Q: What does PBEsol+D3 give for a neutral Bi vacancy in NaLi2LaBi2 (C2/m) (24-atom cell) (remark: doubtful: the moment doesn't fit the electron count, so bands are partly filled on this k-mesh)?
A: The net spin moment of the cell is 0.624 μB and the largest spin moment on one atom is 0.117 μB.